HSE06 on r²SCAN geometries predicts that a Ga atom (bonded to 4 O at 1.83 to 1.87 Å) in amorphous phase of In-Ga-Zn-O with 1:1:4 cation stoichiometry (quenched, defect-free, sample ID 5) (remark: such values missed their lab check; a learned potential made the glass) has a ⁷¹Ga quadrupolar coupling constant C_Q of 8.3 MHz.